Calculations on Ni$_7$AuIn$_4$ [P2/m] (sheared by +4.5% between the [100] and [010] axes) with DFT (LDA) yield a density of states within about 0.4 eV of the Fermi energy of 0.702 states/eV per atom.
With SCAN, we obtain for Hf$_2$WMo$_3$N$_6$ [P3m1] (-2.25% (0001) biaxial strain, out-of-plane dimension fixed) a density of states within about 0.4 eV of the Fermi energy of 0.317 states/eV per atom.
With DFT-r2SCAN, we obtain for Au$_2$CuSn$_3$ [P6$_3$/mcm] a density of states within about 0.4 eV of the Fermi energy of 0.335 states/eV per atom.
Calculations on C1 Mo1 N2 Ti2 [#164] ([1-100] axis strained by +2.4%, remaining dimensions unchanged) with WC yield a density of states within about 0.4 eV of the Fermi energy of 0.420 states/eV per atom.
Calculations on Hf$_3$SnSe$_8$ [P-3m1] with r²SCAN+D3(BJ)-ATM yield a density of states within about 0.4 eV of the Fermi energy of 0.118 states/eV per atom.
Calculations on VTiCN [Cm] with optB86b-vdW yield a density of states within about 0.4 eV of the Fermi energy of 0.445 states/eV per atom.
With r²SCAN+D4, we obtain for CsTe$_2$O$_6$ [Fd-3m] a density of states within about 0.4 eV of the Fermi energy of 0.059 states/eV per atom.
With DFT-PBE, we obtain for ZrNb5N6 [C2/m] a density of states within about 0.4 eV of the Fermi energy of 0.401 states/eV per atom.
With DFT-PBEsol, we obtain for SnMoS$_4$ [Imma] (at a pressure of 1 GPa) a density of states within about 0.4 eV of the Fermi energy of 0.488 states/eV per atom.
With DFT-PBEsol, we obtain for HfNbZr$_2$S$_8$ [C222] (remark: doubtful) a density of states within about 0.4 eV of the Fermi energy of 0.322 states/eV per atom.
With DFT-r2SCAN, we obtain for Ti3AlC2 [P63/mmc] (-2% biaxial strain in the (0001) plane) (remark: doubtful: the average over energy may be far from the value at the Fermi level itself, and can even change the other way) a density of states within about 0.4 eV of the Fermi energy of 0.309 states/eV per atom.
Calculations on body-centered cubic Li with DFT-PBEsol yield a density of states within about 0.4 eV of the Fermi energy of 0.474 states/eV per atom and a relative total energy (R-3m phase taken as zero) of 3.03 meV atom⁻¹.